Simulation summary

## •Si≡Si_3 centre near the interface of Si(001)/SiO₂/Al:HfO₂, 0.7 Å into the Si from interface 1, the upper (001) face of Si against SiO2, Fermi level at the VBM of Si, against H2 molecules
DFT-r2SCAN results
remark: one site in one model; not checked against measurements
formation energy of the charge state +1 defect from the hydrogen-passivated site: 1.20 eV
formation energy of the charge state 0 defect from the hydrogen-passivated site: 1.05 eV
formation energy of the charge state -1 defect from the hydrogen-passivated site: 1.64 eV

## O dangling bond (backed by one Si) near the interface of SiO2 on Si(001) under 1.5% biaxial compression, depth 5.4 Å from interface 1 into amorphous SiO₂, E_F at VBM(Si), relative to gas-phase H₂ molecules
DFT-HSE06 results
remark: one site in one model; not checked against measurements
formation energy of the charge state 0 defect from the hydrogen-passivated site: 3.19 eV

## near-interface Si dangling bond with three C back-bonds at SiO₂/4H-SiC(11̄00), 0.3 Å into the 4H-SiC from interface 1, Fermi level at the VBM of 4H-SiC, against H2 molecules
HISS results
remark: one site in one model; not checked against measurements
formation energy of the charge state +1 defect from the hydrogen-passivated site: -0.19 eV
formation energy of the charge state 0 defect from the hydrogen-passivated site: 1.67 eV
formation energy of the charge state -1 defect from the hydrogen-passivated site: 5.11 eV

## an As dangling bond (backed by two Ga and one In) near the interface of Al2O3 on In0.5Ga0.5As(110), 0.6 Å into the In0.5Ga0.5As from interface 1, the upper (110) face of In0.5Ga0.5As against Al2O3, Fermi level at the VBM of In0.5Ga0.5As, against H2 molecules
DFT-r2SCAN results
remark: one site in one model; the defect moves or rebonds away from this site; not checked against measurements
formation energy of the charge state -1 defect from the hydrogen-passivated site: -0.44 eV

## threefold-coordinated Ge with two Si and one Ge neighbours and an unpaired dangling bond, near SiO₂ on relaxed Si₀.₇₅Ge₀.₂₅(001), 0.9 Å into the Si0.75Ge0.25 from interface 1, Fermi level at the VBM of Si0.75Ge0.25, against H2 molecules
DFT-HSE06 results
remark: one site in one model; not checked against measurements
formation energy of the charge state +1 defect from the hydrogen-passivated site: 1.27 eV
formation energy of the charge state 0 defect from the hydrogen-passivated site: 1.00 eV
formation energy of the charge state -1 defect from the hydrogen-passivated site: 1.48 eV